Q: What does r2SCAN meta-GGA give for Sc2PS in R-3m?
A: The unscreened free-carrier plasma energy ħω_p is 5.06 eV, the smallest eigenvalue of the unscreened plasma frequency tensor is 4.65 eV, the lowest-energy plasmon is 1.58 eV, the spectral width of the transmission window above the plasmon is 0.00 eV, the percentage of solar radiation absorbed by an opaque slab is 54 % and the daylight transmittance of a 10 nm film is 59 %.

Task: estimate the r2SCAN meta-GGA result for TiVC in P3m1.
Answer: unscreened free-carrier plasma energy ħω_p 3.14 eV, smallest eigenvalue of the unscreened plasma frequency tensor 2.69 eV, lowest-energy plasmon 17.69 eV, percentage of solar radiation absorbed by an opaque slab 47 %, daylight transmittance of a 10 nm film 22 % and width of the photon-energy range with hyperbolic dispersion 0.00 eV

Q: What does r2SCAN meta-GGA give for Ni2GaAl in P4/mmm?
A: The unscreened free-carrier plasma energy ħω_p is 7.22 eV, the smallest eigenvalue of the unscreened plasma frequency tensor is 6.93 eV, the lowest-energy plasmon is 17.88 eV, the percentage of solar radiation absorbed by an opaque slab is 38 %, the daylight transmittance of a 10 nm film is 41 % and the width of the photon-energy range with hyperbolic dispersion is 0.00 eV.

Q: What does r2SCAN meta-GGA give for Ba4Pt3Ga in Pmm2?
A: The unscreened free-carrier plasma energy ħω_p is 2.59 eV, the smallest eigenvalue of the unscreened plasma frequency tensor is 1.56 eV, the lowest-energy plasmon is 6.88 eV, the percentage of solar radiation absorbed by an opaque slab is 54 %, the daylight transmittance of a 10 nm film is 35 % and the width of the photon-energy range with hyperbolic dispersion is 0.00 eV.

Task: estimate the r2SCAN meta-GGA result for Ca2Au4ZnGe3 in P-4m2.
Answer: unscreened free-carrier plasma energy ħω_p 5.23 eV, smallest eigenvalue of the unscreened plasma frequency tensor 5.03 eV, lowest-energy plasmon 12.79 eV, Q_LSP (−ε′/ε″) at 633 nm 0.17, percentage of solar radiation absorbed by an opaque slab 37 % and daylight transmittance of a 10 nm film 31 %

Q: What does r2SCAN meta-GGA give for Sr2PdZn2 in C2/m?
A: The unscreened free-carrier plasma energy ħω_p is 3.42 eV, the smallest eigenvalue of the unscreened plasma frequency tensor is 2.85 eV, the lowest-energy plasmon is 10.39 eV, the Q_LSP (−ε′/ε″) at 633 nm is 0.69, the percentage of solar radiation absorbed by an opaque slab is 35 % and the daylight transmittance of a 10 nm film is 37 %.

Q: What does r2SCAN meta-GGA give for Hf6RhTe2 in P-62m?
A: The unscreened free-carrier plasma energy ħω_p is 3.48 eV, the smallest eigenvalue of the unscreened plasma frequency tensor is 1.62 eV, the lowest-energy plasmon is 18.47 eV, the Q_LSP (−ε′/ε″) at 633 nm is 0.06, the percentage of solar radiation absorbed by an opaque slab is 43 % and the daylight transmittance of a 10 nm film is 22 %.

Task: estimate the r2SCAN meta-GGA result for NbMn2Ni9 in P4/mmm.
Answer: unscreened free-carrier plasma energy ħω_p 3.38 eV, smallest eigenvalue of the unscreened plasma frequency tensor 2.37 eV, percentage of solar radiation absorbed by an opaque slab 36 %, daylight transmittance of a 10 nm film 12 %, width of the photon-energy range with hyperbolic dispersion 0.00 eV and average interband ε₂ between 800 and 2500 nm 52